Computed values

Ge4Se3S in P-1, Ba on Ge's site, an ordered alloy, on the 2i site with 1 S + 2 Se neighbours at a mean 2.53 Å / DD-RSH-CAM / distance from the Ba atom to its nearest neighbour, S (charge 0) 3.10 Å / displacement of the Ba atom from the lattice site (charge 0) 0.56 Å